DFT results

formula; symmetry; case; theory; remark; result
θ-alumina; -; vacancy-vacancy pair (V_Al–V_O), charge -2, spin 1/2, on the Al site with 4 O at a mean 1.77 Å and the O site with 3 Al at a mean 1.83 Å, about Cs symmetry, nucleus: Al with 4 O at 1.75 to 1.81 Å, 3.29 Å from the atom with the most spin; DD-PBE0 on HSE06 geometries; -; "quadrupole coupling eQVzz/h of ²⁷Al 6.28 MHz; net spin on the atom (in its Voronoi cell) 0.008 electrons"
wurtzite AlN; P63mc; P on Al's site, charge +1, spin 1/2, about Cs symmetry, nucleus: Al with 4 N at 1.87 to 1.95 Å, 3.13 Å from the atom with the most spin, mean of 2 alike; HSE06; this charge is never the stable one; "quadrupole coupling eQVzz/h of ²⁷Al 7.78 MHz; field-gradient asymmetry η 0.13; net spin on the atom (in its Voronoi cell) 0.012 electrons; net s spin on the atom (in its PAW sphere) 0.002 electrons; net p spin on the atom (in its PAW sphere) 0.002 electrons; net d spin on the atom (in its PAW sphere) 0.002 electrons"